DFT results

HSE06 on r²SCAN+rVV10 geometries predicts that wurtzite GaN containing 25 at.% indium relative to total cations (stress-free, one Ga$_{36}$In$_{12}$N$_{48}$ SQS, most favourable unconstrained ferroelectric reversal path identified in a cell of 48 f.u.) (remark: not checked against measurements) has a polarisation switching barrier of 106.5 meV per formula unit.